Calculated properties

formula  space group  system  functional  result
Ca<sub>4</sub>La<sub>2</sub>AlInO<sub>2</sub>  I4/mmm, tetragonal  -  hybrid DFT (HSE06)  lowest optical-branch frequency at the BZ center (negative for an imaginary mode) -25.16 cm^-1
Mg3V2O8  Cmce  -  DFT (PBEsol)  lowest optical-branch frequency at the BZ center (negative for an imaginary mode) 136.2 cm^-1; average ε<sub>∞</sub> 3.798; orientationally averaged refractive index in the long-wavelength limit 1.949
CsVOBrCl<sub>3</sub>  P1, triclinic  under biaxial strain of -2% in the (100) plane  DFT (r2SCAN)  lowest optical-branch frequency at the BZ center (negative for an imaginary mode) 48.08 cm^-1
VRu<sub>2</sub>Zn  Fm-3m, cubic  at a pressure of 10 GPa  DFT (r2SCAN)  lowest optical-branch frequency at the BZ center (negative for an imaginary mode) 187.2 cm^-1